r2SCAN+rVV10 predicts that a C atom (in C7H5O2Ru; bonded to O and Ru, and to 3 Ru of the surface; one of 2 alike) of reacted RuCpEt(CO)2 (split into C7H5O2Ru (on Ru) and C2H5 (on Ru)) on Ru(0001), with a quarter layer of O in hcp hollows (2×2) (coverage 0.99 per nm²) (remark: other products may be lower) has a bond length C-O of 1.24 Å, a bond length C-Ru of 1.95 Å, a shortest bond length C-Ru (to the surface) of 2.16 Å, a longest bond length C-Ru (to the surface) of 2.21 Å and a height above the adsorbate-free surface's top heavy atom of 0.4 Å.
RPBE at r2SCAN's lattice gives an Al-for-Si substitution neighboring a C-for-Si substitution in α-quartz silica in P3_221, trigonal (C1-symmetric defect with net charge -1) a bond length C-O (the shortest at the defect) of 1.332 Å.